r²SCAN+U predicts that TiV2O4 [Imma] has a density ρ of 4.59 g/cm3 and an energy relative to competing phases of 56 meV per atom.
DFT (r2SCAN) predicts that TlCu2TaS4 [Ama2] has a density ρ of 5.65 g/cm3, an energy relative to competing phases of 0 meV per atom and an energy of cohesion of 4.47 eV/atom.
DFT (r2SCAN) gives KAu₃In₄ [P4/mmm, tetragonal] a density ρ of 9.01 g/cm3, an energy relative to competing phases of 22 meV per atom, an energy of cohesion of 2.92 eV/atom and a D(E_F) of 0.39 per eV per atom.
r²SCAN+rVV10 gives ordered AgInTe₀.₅S₁.₅ [C2, monoclinic] a density ρ of 5.29 g/cm3, an energy relative to competing phases of 43 meV per atom and an energy of cohesion of 3.40 eV/atom.
r²SCAN+U gives CuV5O12 [C2] a density ρ of 3.56 g/cm3 and an energy relative to competing phases of 23 meV per atom.
r²SCAN+U gives Li2Fe3WO8 [C2] a density ρ of 5.31 g/cm3 and an energy relative to competing phases of 85 meV per atom.
r²SCAN+rVV10 predicts that La₂CoGaO₆ [R-3, rhombohedral] has a density ρ of 7.42 g/cm3, an energy relative to competing phases of -10 meV per atom and an energy of cohesion of 6.20 eV/atom.
r²SCAN+rVV10 predicts that In₅Sb₃S₃ [Pmm2, orthorhombic] has a density ρ of 4.82 g/cm3, an energy relative to competing phases of 100 meV per atom and an energy of cohesion of 3.17 eV/atom.
DFT (r2SCAN) gives SrMg₂N₂ [P-3m1, trigonal] a density ρ of 3.80 g/cm3, an energy relative to competing phases of -30 meV per atom and an energy of cohesion of 3.83 eV/atom.
In experiments on Ag2F (P-3m1), the density is 8.75 g/cm³ (293 K). r²SCAN+D4 gives silver subfluoride (Ag₂F) [P-3m1, trigonal] a density ρ of 8.89 g/cm3, an energy relative to competing phases of -46 meV per atom and a D(E_F) of 0.11 per eV per atom.
DFT (r2SCAN) predicts that Ba₃Nb₂S₇ [I4/mmm, tetragonal] has a density ρ of 4.56 g/cm3, an energy relative to competing phases of 30 meV per atom, an energy of cohesion of 5.15 eV/atom and a D(E_F) of 0.23 per eV per atom.
DFT (r2SCAN) gives Tl2Se3 [Cc] a density ρ of 7.20 g/cm3, an energy relative to competing phases of 33 meV per atom and an energy of cohesion of 2.62 eV/atom.